With DFT-LDA, we obtain for O2PdRb2 (space group Immm, No. 71) (remark: doubtful: it includes the strain energy of another functional's geometry) a formation energy from the elements of -1.21 eV/atom.
Calculations on BaGa3Al (space group I4mm) with DFT-LDA yield a formation energy from the elements of -0.49 eV/atom.
Calculations on ordered Cs1.5Rb0.5N3I (space group P4, No. 75) with DD-RSH-CAM yield a calculated minimum direct energy gap of 7.005 eV.
With revTPSS, we obtain for WFe3 (space group Pm-3m) (remark: doubtful: it includes the strain energy of another functional's geometry) a formation energy from the elements of 0.10 eV/atom.
With r2SCAN meta-GGA, we obtain for YVCu2Te4 (space group P2/m) a ρ of 6.066 g/cm³, a mean NN distance of 2.656 angstrom, a cell length a of 6.846 angstrom, a lattice parameter b of 4.257 angstrom, a c of 7.310 angstrom and a lattice parameter β (conventional cell) of 92.88 °.
Calculations on Cl4LiY (space group C2/m, No. 12) with HSE06+D3 yield a lowest optical-branch frequency at the BZ center (negative for an imaginary mode) of 69.96 cm-1.
Calculations on N2ScTi (space group R-3m, No. 166) with DFT (PBEsol) yield a near-Fermi-level density of states (DOS, window half-width ≈ 0.2 eV) of 0.313 states/eV per atom, a ⟨v_F⟩ of 5.971 10⁵ m/s, a Voigt–Reuss–Hill shear modulus of 192.1 GPa, a Hill-averaged Young's modulus of 461.1 GPa, a c11 of 504.8 GPa and a c12 of 125.2 GPa.
Calculations on TiTa2V3C3 (space group P3m1) with DFT-LDA yield a near-Fermi-level density of states (DOS, window half-width ≈ 0.2 eV) of 0.660 states/eV per atom.
Calculations on CoGeIrMn (space group F-43m, No. 216) (3 GPa) with HSE06 hybrid DFT yield a near-Fermi-level density of states (DOS, window half-width ≈ 0.2 eV) of 0.230 states/eV per atom, a spin polarisation near the Fermi level of 47.08 % and a maximum spin magnetic moment on a single atom of 3.836 Bohr magnetons.
Calculations on Al9Ni2Sr (space group P6/mmm, No. 191) with TM yield a near-Fermi-level density of states (DOS, window half-width ≈ 0.4 eV) of 0.350 states/eV per atom.
Calculations on CaMgSe2 (space group R3m, No. 160) with r2SCAN meta-GGA yield a ρ of 3.016 g/cm³, a mean NN distance of 2.636 angstrom, a cell length a of 4.384 angstrom, a c of 22.06 angstrom and a ⟨d⟩ from the Ca site to its 4 NNs of 2.794 angstrom.
With r2SCAN meta-GGA, we obtain for NNiSr2Zn (space group P4/mmm, No. 123) a formation energy from the elements of -0.38 eV/atom.